First-principles data

* Li4RaAs2 in R-3m, No. 166: DFT (r2SCAN) calculated smallest direct band-gap energy Eg,dir 1.35 eV, calculated band gap including spin-orbit coupling 0.92 eV
* TlPbCu2F8 in I-4: hybrid DFT (HSE06) calculated smallest direct band-gap energy Eg,dir 0.42 eV